Computed values

Task: estimate the DFT-PBE result for Ba₃SrSc₂Nb₂O₁₂ in P4mm.
Answer: ρ_calc 5.668 g/cm3, ⟨dNN⟩ 2.175 Å, unit-cell parameter a 5.833 Å, c lattice constant 8.330 Å, average distance d_avg from Ba to the 12 nearest atoms 2.937 Å and average distance d_avg from Sr to the 12 nearest atoms 2.927 Å

Task: estimate the r²SCAN+SOC result for a 2D form of ZrTiTeSe₃ (remark: doubtful: it includes the strain energy of another functional's geometry).
Answer: enthalpy of mixing from the two-dimensional end members ZrTiSe₄ and ZrTiTe₄ of the same structure type -7.209 meV per atom